Computed values

| Formula | Space group | Case | Functional | Remark | Result |
|---|---|---|---|---|---|
| the transition state of the gas-phase ligand exchange BBr3 + BH3 → BHBr2 + BH2Br | - | singlet path, step 2 of 2 | ωB97X-D3(BJ) | - | absolute frequency of the imaginary mode 133 cm-1; r(B–B) for the extra bond between the two reactant fragments 2.54 Å; MBO of the additional inter-reactant B–B bond 0.12; Hirshfeld partial charge summed over the first reactant's atoms 0.03 e |
| amorphous InGaZnO4 (cooled at 3 K/ps) | - | In atom (with a share of the trapped electrons; neighbours O at 2.16, 2.22, 2.24, 2.27 and 2.36 Å; nearest metal Ga at 2.76 Å; 4.39 Å from the defect) at interstitial H (charge -1; as a hydroxyl; nearest metals Zn at 2.3 Å, Zn at 2.5 Å, In at 2.6 Å, In at 2.6 Å and Ga at 3.0 Å) | HSE06 ΔSCF on r2SCAN geometries | not checked against measurements; a learned potential made the glass; it may ionize in a larger cell; metals trap two of the electrons, and in HSE06 such forms are almost never as stable as charge +1; without the cell's charged background, about 0.2 eV higher per unit of positive charge | indium 3d core-level binding energy minus its mean value in the film without defects -1.16 eV |
| O vacancy in amorphous In–Ga–Zn–O with a cation ratio In:Ga:Zn of 1:3:2 | - | site average | HSE06 (relaxed in HSE06) | a learned potential made the glass; probably too shallow; leaves out levels buried in the valence band, so may be too shallow | EKS − E_CBM for the filled defect level, q = 0 -1.89 eV |
| electron-impact ion-pair formation from gas-phase Nb(OH)4 yielding Nb(OH)3⁺ and OH⁻ | - | - | ωB97M-V//ωB97X-D3(BJ) | not checked against measurements | thermochemical onset at 0 K 9.06 eV |
| reaction cyclo[CH2CH2CHCHCH]* → CpH* + H* on Mo/N-terminated β-Mo2N(001) | - | - | r2SCAN+rVV10//rev-vdW-DF2 | the same calculation in rev-vdW-DF2 missed its lab check | reaction barrier measured from the adsorbed reactant 0.44 eV |
| beta-Si3N4 | P63/m | Si on N's site next to interstitial H, charge +1, spin 1/2, on the N site with 3 Si at a mean 1.74 Å, about Cs symmetry, nucleus: N with 3 Si at 1.68 to 1.73 Å, 3.12 Å from the atom with the most spin | hybrid DFT (HSE06) | this charge is never the stable one | ¹⁴N isotropic hyperfine coupling constant 14.8 MHz; nitrogen-14 anisotropic hyperfine parameter (A∥ − a)/2 2.14 MHz; quadrupolar coupling constant CQ for nitrogen-14 -2.00 MHz; asymmetry parameter of the electric-field-gradient (EFG) tensor 0.32; Voronoi atomic spin population ρ 0.046 electrons; net s-electron spin within the atom's projector augmented-wave sphere 0.005 electrons |
| gas-phase dissociative electron attachment e⁻ + Mo(MeCp)(CO)(NO) → Mo(CO)(NO) + MeCp⁻ | - | - | r2SCAN-D4//ωB97X-D3(BJ) | not checked against measurements; the double hybrid and the other functionals disagree; a ground state's spin is unsure | thermochemical onset at 0 K 2.78 eV |
| diamond cubic Si | Fd-3m | interstitial Ge, in its lowest form at each charge | hybrid DFT (HSE06) | - | CTL (+2/0) referenced to the valence band edge, cell volume changed hydrostatically by -1.5% 0.595 eV; CTL (+2/0) referenced to the valence band edge, cell volume changed hydrostatically by +1.5% 0.606 eV; Ev-referenced +2/0 charge-state transition energy at -2% biaxial strain in the (001) plane, most favourable orientation 0.473 eV; Ev-referenced +2/0 charge-state transition energy at +2% biaxial strain in the (001) plane, most favourable orientation 0.405 eV; defect level E(+2/0) − Ev in the most stable orientation, uniaxially stressed along [110] to -1% strain 0.502 eV; defect level E(+2/0) − Ev in the most stable orientation, uniaxially stressed along [110] to +1% strain 0.527 eV |
| amorphous ternary oxide containing gallium and zinc in a mole ratio of 5 to 1 | - | Zn atom (bonded to 4 O at 2.01 to 2.15 Å), defect-free, melt-quenched sample 1 | HSE06 on r2SCAN geometries | such values missed their lab check; a learned potential made the glass; the sign means little, as η is near 1 | ⁶⁷Zn quadrupolar coupling constant C_Q -16.1 MHz |
| cubic Al3Lu | Pm-3m, #221 | antisite disorder, long-range order parameter S = 0.74, with 1 fully ordered and 0 fully disordered | DFT (PBEsol) | - | typical spacing from one lutetium atom to the closest other lutetium atom 3.17 Å; typical dNN(Lu→Al) 2.91 Å; typical spacing from one aluminum atom to the closest other aluminum atom 2.82 Å |
| amorphous indium zinc oxide (1:2 In:Zn) with one O replaced by N | - | site average | HSE06 (relaxed in HSE06) | a learned potential made the glass; not checked against measurements, and a related check on crystals missed; the RPA puts such levels lower in energy | Ec − ε(+/−) 0.51 eV |
| cubic Al3Sc | Pm-3m, #221 | F trapped at a vacancy of Sc, Sc vacancy creation plus F insertion beside 3 Al, chemical potentials set by F2 gas and pure scandium | r2SCAN+rVV10 on rescaled r2SCAN geometries | not checked against measurements | dissolution energy neglecting zero-point vibrations -0.54 eV; ZPE-corrected solution energy (ZPE from r2SCAN) -0.53 eV |
| gaseous SiF2(OMe)⁻ | - | singlet, anion of: difluoro(methoxo)silicon | ωB97X-D3(BJ) | - | ZPVE 1.272 eV; lowest harmonic wavenumber ν̃_min 60 cm-1; ω_max (harmonic) 3051 cm-1 |
| unmodified TiN (100) surface | - | ordered monolayer of the thiol C11H24S (R-SH → RS* + ½ H2, R = undecyl), surface density 3.2 molecules per nm², 2 in each cell | r2SCAN+rVV10 on rev-vdW-DF2 geometries | not checked against measurements | per-molecule reaction energy ΔEr (from the uncoated surface and gaseous reactant, ΔEr < 0 favorable) -2.15 eV; substrate workfunction (WF) before SAM deposition 2.79 eV |
| monoclinic (P21/c) Hf0.5Zr0.5O2 with Sr on 3.12% of the cation sites and compensating vacancies on 1.56% of the O sites | - | clamped to the polar phase's (001) plane at +1% biaxial strain, in its own lowest orientation, one quasi-random Zr16Hf15SrO63 cell | DFT (r2SCAN) | not checked against measurements | mean static relative permittivity at constant strain 19.9; static permittivity normal to the film at fixed strain, with its long axis along the film's normal and its twofold axis in the film's plane 16.7; mean electronic dielectric constant 4.68; smallest principal component of the clamped static dielectric tensor 16.4; middle principal static relative permittivity at fixed strain 21.4; ε_max^S (static, largest principal value) 21.9 |
| cubic AlPt | P2_13, #198 | V_Al | PBEsol + transition-state theory with r2SCAN vibrations | the same calculation in r2SCAN missed its lab check on diffusion in compounds | log10 of the defect diffusion coefficient in cm²/s at 300 °C -11.2 |